crystal & space group & system & theory & remark & electron affinity [eV] \\
\hline
Ga8BiAs7(110) slab & F-43m & terminated by Ga4BiAs3 over Ga, from the bulk band edges & DFT (r2SCAN) & - & 4.48 \\
Cs(C2HO4)(C2H2O4)·2H2O(10-1) slab & P-1 & terminated by O over 2 H, from the bulk band edges & hybrid DFT (HSE06) & - & 2.61 \\
Ga2CrMoO6 & C2/c & (110) surface, ending in O over Cr, from the bulk band edges & hybrid DFT (HSE06) & - & 2.76 \\
InGa2AlO6(100) slab & C2/c & terminated by Ga over O, from the bulk band edges & DFT (r2SCAN) & - & 5.03 \\
Y3CoO6(110) slab & Cmc21 & terminated by O over Y, from the bulk band edges & hybrid DFT (HSE06) & - & 2.67 \\
Ni2W(CN)8(112) slab & I4/mcm & terminated by 2 C over 2 N, from the bulk band edges & DFT (r2SCAN) & - & 4.45 \\
Dy3InS6(010) slab & Pnnm & terminated by Dy over S and S, from the bulk band edges & hybrid DFT (HSE06) & 4f levels left out & 3.62 \\
Ba2Ga2SiO7(001) slab & P21 & terminated by BaO over GaO, from the bulk band edges & hybrid DFT (HSE06) & - & 1.23 \\
TiV2O4(100) slab & Fd-3m & terminated by V2O4 over Ti, from the bulk band edges & r2SCAN+U & - & 2.35 \\
Fe2Se3S(100) slab & Pm & terminated by Se over Fe, from the bulk band edges & hybrid DFT (HSE06) & - & 4.66 \\
Y3ZrO6(21-31) slab & R-3 & terminated by O over Zr, from the bulk band edges & hybrid DFT (HSE06) & - & 2.45 \\
Y3ScO6(110) slab & Ia-3 & terminated by YO2 over Sc2O2, from the bulk band edges & DFT (r2SCAN) & - & 1.38 \\
alpha-magnesium pyrophosphate(010) slab & - & terminated by Mg over Mg and 2 O, from the bulk band edges & DFT (r2SCAN) & - & 0.57 \\
Ca2Nb2O7 & P21 & (10-1) surface, ending in O over O and Ca, from the bulk band edges & hybrid DFT (HSE06) & - & 3.06 \\
YAgSn2Se4(100) slab & P2/m & terminated by a half layer of AgSn over 2 Se, from the bulk band edges & r2SCAN+rVV10 & - & 3.29 \\
CuGaTeSe & Cc & (010) surface, ending in GaTeSe over Cu, from the bulk band edges & r2SCAN+rVV10 & - & 4.24 \\